Computed values

* α-cristobalite SiO₂(101) surface with 4.9 single silanol groups per nm², Cu atom (in CuH3N2; bonded to N, and to O of the surface) of the adsorbed product of the step O-Cu(hfac)* + N2H4 → O-Cu(NHNH2)* + Hhfac (earlier: Cu(hfac)2 binds at O-H and loses hfac as Hhfac), adsorbate coverage of 0.61 per nm²: r²SCAN+rVV10 (remark: the product may have lower forms) length of the Cu–N bond 1.80 angstrom, bond length between adsorbate Cu and surface O 1.82 angstrom, height above the topmost non-hydrogen atom of the adsorbate-free surface 0.7 angstrom